Calculated properties

Formula	Space group	Case	Theory	Remark	Result
Al3B2As5	No. 44	-	PBEsol	-	volume 19 Å³ per atom
Ga2B4As3Sb3	No. 156	-	PBEsol	-	bulk modulus 93 GPa
Pb5S4Se	No. 160	-	mTASK	-	mean electron effective mass 0.74 electron masses
TiVS2Te2	No. 187	-	rVV10	-	bulk modulus 41 GPa
Hg3ZnSe4	No. 160	-	SevenNet-0 (machine-learned potential)	without LO-TO splitting	highest zone-center phonon frequency 188 cm⁻¹
wurtzite-derived Mg2PN3	-	-	r2SCAN	-	lowest optical phonon at the zone centre (negative if imaginary) 241.3 cm⁻¹; mean electronic relative permittivity 3.970; long-wavelength refractive index (mean over directions) 1.992
ScGaAlN3	No. 107	at 16 GPa	PBEsol on HSE06 bands+SOC	-	electron mobility at 300 K (mean over directions) 382.2 cm²/(V s); electron mobility at 300 K (in the basal plane) 572.2 cm²/(V s); electron mobility at 300 K (along c) 2.260 cm²/(V s); hole mobility at 300 K (mean over directions) 278.1 cm²/(V s); hole mobility at 300 K (in the basal plane) 355.4 cm²/(V s); hole mobility at 300 K (along c) 123.6 cm²/(V s)
SrSnS2	No. 123	on the lattice of CaSnS2	r2SCAN	without LO-TO splitting	highest zone-center phonon frequency 278 cm⁻¹
scandium oxysulfide	No. 71	-	PBEsol	-	mean electronic relative permittivity 5.471; long-wavelength refractive index (mean over directions) 2.339
Sc4ZrCu	No. 123	-	LDA	-	calculated band gap 0.0 eV
CaY2P	No. 166	-	PBEsol	-	elastic constant C13 19.02 GPa; elastic constant C33 71.35 GPa; elastic constant C44 11.11 GPa; Drude plasma energy (mean over directions) 2.394 eV; Drude plasma energy (in the basal plane) 2.615 eV; Drude plasma energy (along c) 1.874 eV
Ta2VSi2	No. 127	-	r2SCAN+SOC	-	density of states within about 0.2 eV of the Fermi level 0.629 states/eV per atom